We ran PET-MAD-S 1.6 (machine-learned potential) on Mg₄Hg₂STe₅ in #156 and found that its atomic volume is 25.9 Å3/atom.
When ordered Cd₀.₇₅Zn₀.₂₅S in #166 (at a pressure of 12 GPa) is calculated with GW (G0W0 from r2SCAN), the calculated VBM–CBM gap is 1.07 eV.
When ZrHf₄Co in #123 (uniaxial strain ∥ [001]: -2.4%) is calculated with PBEsol+DMFT, the largest long-lived d-shell local moment in the paramagnetic state is 0.382 Bohr magnetons, the max. d-shell μ_inst is 1.466 Bohr magnetons and the ratio of the quasiparticle effective mass to the band mass is 1.149.
We ran HSE12s on cubic perovskite BaBiO₃ (at a pressure of 6 GPa) and found that its calculated VBM–CBM gap is 0.00 eV.
We ran PBEsol on BaFePtP₂ in #22 (uniaxial strain ∥ [110]: -1.5%) and found that its electronic DOS in a window of about ±0.4 eV centered on the Fermi energy is 0.666 states/eV per atom, its largest local magnetic moment (spin contribution) is 1.350 Bohr magnetons, its energy relative to the unstrained structure is 1.261 meV atom⁻¹ and its σ (uniaxial, tension positive) is -1.164 GPa.
We ran QSGW on Se in #20 and found that its calculated VBM–CBM gap is 1.85 eV. In experiments on Se (hexagonal, P3121), the band gap is 1.77 eV.
When C₁₄H₁₄N₄S₆ in #2 is calculated with r2SCAN+D3(BJ), the atomic volume is 11.4 Å3/atom.
When ZrPt₃Ge₂Si₂ in #6 is calculated with HSE06, the electronic DOS in a window of about ±0.2 eV centered on the Fermi energy is 0.289 states/eV per atom.
We ran r2SCAN on Pd2Cu2Ag3 in Cm (+1% biaxial strain in the (010) plane) and found that its atomic volume is 15.0 Å3/atom.
We ran SevenNet-l3i5 (machine-learned potential) on cubic CdS in #216 and found that its total-energy difference E − E_P3m1 is -1.00 meV atom⁻¹.
When Zr₄PdNi in #97 is calculated with HSE06, the lowest Γ-point phonon frequency excluding acoustic modes (imaginary reported as negative) is 113.3 cm-1.
We ran r2SCAN on Fe₅CoNi₄ in #65 and found that its net magnetization is 1.81 μB/atom.
When HfZrTaSe₆ in #146 is calculated with LDA, the electronic DOS in a window of about ±0.2 eV centered on the Fermi energy is 0.372 states/eV per atom.
When Al₃BN₄ in #160 is calculated with r2SCAN, the CBM effective mass is 0.39 m₀.
We ran HSE06 on RePt₃S₈ in #12 and found that its net magnetization is 0.25 μB/atom.
We ran r2SCAN on Be2IrZnO6 in R-3 and found that its enthalpy of formation is -1.67 eV per atom.